With r²SCAN+rVV10, we obtain for monoclinic InCrS₃ in P2₁/m a conduction-band mass along the layers of 0.99 m0, a DOS effective mass m_d* of the conduction band of 2.6 m0, an electron effective density of states (Nc) at 300 K of 1e+20 cm^-3, an energy distance to the next-lowest conduction band with the same spin orientation of 0.25 eV, a m_h of 0.95 m0 and an effective hole mass in the layer plane of 2.3 m0.